Simulation summary

Q: What does PET-MAD-S 1.6 (machine-learned potential) give for PdAu$_{4}$In (#12)?
A: The VRH shear modulus G is 21.72 GPa, the Young's modulus (Voigt–Reuss–Hill average) is 61.32 GPa, the polycrystalline Poisson's ratio ν (Hill average) is 0.412, the v$_{L}$ (polycrystal) is 3.033 km s⁻¹, the transverse elastic wave velocity in the polycrystal is 1.174 km s⁻¹ and the Debye temperature Θ$_{D}$ from the average sound velocity is 152.0 K.

Task: estimate the PBEsol+DMFT result for Ti$_{6}$CoSb$_{2}$ (#189).
Answer: maximum long-time d-shell magnetic moment in the paramagnetic phase 0.186 μB and largest unscreened (instantaneous) d-shell local moment 1.691 μB